First-principles data

At the r²SCAN level, ruthenium replacing aluminum in Mo3Al (Pm-3n) shows a Bader charge on Ru of -0.90 e, a Ru magnetic moment of 0 μ_B, a V_rel of 1.2 Å³ and a minimum Ru-Mo distance of 2.76 Å.